Calculated properties

When WTeSe (P-6m2) is calculated with r2SCAN+rVV10, the m* of holes parallel to the (001) plane is 0.55 mₑ and the hole effective mass along the c axis is 7.6 mₑ.
We ran r2SCAN on La3BC2Br2 (Pnma) and found that its La-5d N(E_F) per eV per La atom is 0.29, its La-4f N(E_F) per eV per La atom is 0.045, its B-2p N(E_F) per eV per B atom is 0.096, its C-2p N(E_F) per eV per C atom is 0.042 and its Br-4p N(E_F) per eV per Br atom is 0.013.
When Hg3ZrS2Cl6 (P21/c) is calculated with r2SCAN+rVV10, the normalized first moment of the occupied Cl 3p projected density of states about the VBM is -1.67 eV.
We ran r2SCAN+rVV10 on Mg6Sb5 (R-3c) and found that its principal EFG component V_zz at the Mg site is -0.95 ×10²¹ V/m², its electric field gradient asymmetry η at the magnesium nucleus is 0.54, its Mg quadrupolar coupling constant C_Q (absolute value) is 4.58 MHz and its max. NQR freq. (Mg) is 1.31 MHz.
When CuSrRb2F6 (I4/mmm) is calculated with r2SCAN, the electron density-of-states effective mass is 32 mₑ, the N_C (300 K) is 4.6e+21 cm⁻³, the energy of the next same-spin conduction band above the lowest conduction band is 2.92 eV, the hole density-of-states effective mass is 29 mₑ, the N_v at room temperature is 4e+21 cm⁻³ and the splitting between the top valence band and the next same-spin band is 0.72 eV.
We ran r2SCAN+rVV10 on RbBiTe2 (R-3m) and found that its electron density-of-states effective mass is 0.27 mₑ, its N_C (300 K) is 3.4e+18 cm⁻³, its energy of the next conduction band above the lowest one is 0.76 eV, its hole effective mass m_p* is 1.3 mₑ, its hole density-of-states effective mass is 7.0 mₑ and its N_v at room temperature is 4.6e+20 cm⁻³.
When InMnLaS3 (P2_1/m) is calculated with r2SCAN+rVV10, the shortest Mn–S bond length is 2.36 Å, the shortest In–S bond length is 2.89 Å and the shortest La–S bond length is 2.90 Å.
When ZnGeAs2 (P-4m2) is calculated with r2SCAN, the worst-axis ρ_0λ is 538 ×10⁻¹⁶ Ω m².
We ran r2SCAN+rVV10 on C26H38N4NiO4 (P-1) and found that its local magnetic moment on Ni is 1.60 Bohr magnetons.
When Co3O3(PO4) (R3m) is calculated with HSE06, the calculated electronic band gap is 2.92 eV.
We ran r2SCAN on Ga2Y3La (Pmc2_1) and found that its volume is 28.0 Å^3/atom.
We ran r2SCAN on Th2OsInPb (P21/m) and found that its lightness (L*) is 79, its color coordinate a* is 3, its CIE b* is 3 and its C* is 4.